| formula | space group | system | method | calculated widest gap near the Fermi level [eV] | calculated gap between filled and empty levels [eV] |
|---|---|---|---|---|---|
| NaLiY2Se4 | C2/m | neutral Y interstitial, 32-atom cell | PBEsol | 1.429 | 0.000 |